DFT results

compound; system; theory; remark; Δ(2γ_int) per solute atom in the Rice-Wang model, solute at its most stable site on either fracture surface (negative = embrittling) [eV]; ΔW_sep per unit area with the solute on its preferred fracture surface, at the most stable site [J/m2]
C at the Σ7 (321)/[-111] symmetric tilt GB in bcc Mo; area per solute atom of 0.93 nm²; r2SCAN meta-GGA; only its sign was checked against measurements; 0.25; 0.04